Computed values

## dolomite-type MgSn(BO3)2
r2SCAN meta-GGA results
D_calc: 4.51 g/cm3
decomposition energy ΔEd (compound minus competing phases): -22 meV atom⁻¹
crystal binding energy relative to isolated atoms: 5.95 eV/atom

## thortveitite-type scandium pyrosilicate
r2SCAN meta-GGA results
highest Γ-point phonon frequency without LO–TO splitting: 1159 cm^-1
strongest IR line intensity at 770–1250 cm⁻¹ normalized to the sum over the entire spectrum: 21 %
integrated molar absorption coefficient of the strongest IR line from 770 to 1250 cm⁻¹: 2243 km/mol per formula unit
integrated infrared intensity per unit volume over the 770–1250 cm⁻¹ region: 43.75 km/mol per Å³
wavenumber of the most intense infrared band in the 770–1250 cm⁻¹ region: 892 cm^-1

## NiPtS2 [Pmmm, orthorhombic]
r2SCAN meta-GGA results
elastic shear modulus: 32 GPa
Young modulus: 88 GPa

## Ac2CuSbTe2Se3 [Pnma, orthorhombic]
r2SCAN meta-GGA results
mean atomic volume: 28.9 Å³/atom

## LiY3MgAs4 [R3m, rhombohedral]
r2SCAN+rVV10 results
mean atomic volume: 22.7 Å³/atom

## Cs7Cu7O12(O2)2 [Cmcm, orthorhombic]
r2SCAN+U results
compression modulus: 19 GPa

## Tl2MgNiAl10F36 [P-1, triclinic]
r2SCAN meta-GGA results
remark: the magnetic order is undecided
net magnetization: 0.04 Bohr magnetons per atom

## W5Re3 [P-4m2]
r2SCAN meta-GGA results
compression modulus: 341 GPa